DFT results

Q: What does r2SCAN give for O on a lattice site in diamond-cubic Ge [Fd-3m] (at the measured lattice, charge -2)?
A: The mean Bader charge on 2 Ge atoms at 2.0 Å from the defect centre is 0.60 e, the net Bader charge of one germanium atom located 2.4 Å from the centre of the defect is 0.11 e, the net Bader charge of one germanium atom located 2.5 Å from the centre of the defect is 0.08 e, the mean Bader charge on 2 Ge atoms at 3.6 Å from the defect centre is -0.02 e, the mean Bader charge on 2 Ge atoms at 3.7 Å from the defect centre is -0.03 e and the mean Bader charge on 3 Ge atoms at 3.8 Å from the defect centre is -0.01 e.

Q: What does PBEsol on HSE06 geometries give for Ti replacing Si in sinoite (Si2N2O) (charge -2, spin 1, about C1 symmetry, nucleus: Si with 1 O at 1.64 Å and 3 N at 1.64 to 1.75 Å, 3.01 Å from the atom with the most spin) (remark: this charge is never the stable one; the ground state is unsure; the isotropic part lacks core polarization)?
A: The Fermi-contact hyperfine coupling a for silicon-29 is -17.1 MHz and the anisotropic ²⁹Si hyperfine constant b (A∥ = a + 2b) is -0.45 MHz.

Q: What does DD-RSH-CAM give for Ni replacing B in c-BAs (remark: this method missed its lab check)?
A: The maximum stable charge state is 1 e and the minimum stable charge q_min is -1 e.

Q: What does LC-ωPBE-D3(BJ)/SMD//B3LYP-D4 give for HF-mediated Si–O bond scission in the SiO2 model cluster Si(OH)2F-OSiH3 in water (no further explicit waters, etchant at 1 mol/L, associative path) (remark: this method missed its lab check; the change with temperature is unreliable)?
A: The base-10 logarithm of the per-bond Eyring rate in s⁻¹ at 80 °C and an etchant concentration of 1 mol L⁻¹ is -2.0.

Task: estimate the r2SCAN+rVV10 result for tris(dimethylamino)silane adsorbed on a full inhibitor layer of (dimethylamino)trimethylsilane (bound by SiMe3(NMe2) → SiC5H14N* + ½ H2; 1.9 per nm²) on bare Ru(0001) slab (1.57 nm² cell) (remark: not checked against measurements).
Answer: adsorption energy of the intact molecule, negative when bound -0.58 eV

Task: estimate the r2SCAN on r2SCAN+rVV10 geometries result for a slab model of the monoclinic ZrO2 (011) surface (P21/c, free-standing, 7 cation layers) (bare) (remark: not checked against measurements).
Answer: surface formation energy (mean of both faces) 1.73 J/m^2, total energy relative to the bulk m-phase (P21/c) 583.8 meV per cation and unsigned vacuum potential jump ΔV_vac between opposite faces 0.39 eV

Q: What does r2SCAN ΔSCF on r2SCAN+rVV10 geometries give for an O atom (in C2HF3O2; bonded to H and C) of reacted CF3COOH (inserted into a surface Si-Si bond) on silicon (100) surface in the 2×1 reconstruction with one chlorine atom bonded to each dimer atom (coverage 0.85 per nm²) (remark: not checked against measurements; other products may be lower)?
A: The XPS chemical shift of O 1s vs. O bonded to H and C in the free CF3COOH molecule is -2.64 eV, the initial-state part of the O 1s shift (relative to O bonded to H and C in gaseous CF3COOH) is -0.26 eV and the final-state (screening) part of the O 1s shift (relative to O bonded to H and C in gaseous CF3COOH) is -2.38 eV.

Q: What does r2SCAN-D4//ωB97X-D3(BJ) give for the reactant complex of the gas-phase reaction MoCp2 + Si(NH2)4 → MoH(NHSi(NH2)3)Cp2 (triplet; second reactant: a molecular model of an amino group; surface modeled: silicon nitride) (remark: not checked against measurements)?
A: The relative enthalpy ΔH at 298 K (isolated reactants taken as zero) is -23.1 kJ mol⁻¹.

Q: What does PBEsol on r2SCAN geometries give for an extra Sn atom in amorphous sp²-bonded BN (mean over cells' lowest sites) (remark: not checked against measurements; the glass is a bond-switching model; the guest binds to a flaw of the glass in some cells; an electronic state is unsure; charge or spin leaves the guest in some cells)?
A: The transition level ε(2+/0) measured from the VBM is 0.91 eV.

Q: What does r2SCAN+rVV10 give for t-phase ZrO2 (space group P42/nmc) with 6.25 cation% Ce (clamped to the polar phase's (001) plane at -2% biaxial strain, in its own lowest orientation, one quasi-random Zr30Ce2O64 cell) (remark: this method missed its lab check)?
A: The energy relative to the polar orthorhombic Pca2_1 film is 5.1 meV per formula unit.

Task: estimate the a collision-limit estimate on r2SCAN-D4//PBE0-D3(BJ) result for the gas-phase reaction VBr3 → VBr2 + Br (remark: not checked against measurements; the program warned about an electronic state).
Answer: log₁₀ of the upper-bound high-pressure-limit rate coefficient in s⁻¹ at 200 °C -17.7, log₁₀ of the upper-bound high-pressure-limit rate coefficient in s⁻¹ at 300 °C -11.8 and log₁₀ of the upper-bound high-pressure-limit rate coefficient in s⁻¹ at 400 °C -7.7

Task: estimate the PBE0-D3(BJ) on r2SCAN+rVV10 geometries result for the reaction Al-O + NH3 → Al-NH2 + H-O of one molecule with one Al-O bond in amorphous HfAl2O5 network (at the bond with the lowest transition state found) (remark: barely checked against measurements; a learned potential made the glass; probably about 0.2 eV too low, to judge by coupled cluster on molecules; the search is unsure in glasses with a metal; includes the molecule's move from another atom, where it may react more easily).
Answer: activation barrier ΔE‡ referenced to the molecule's most stable precursor state at the bond 0.35 eV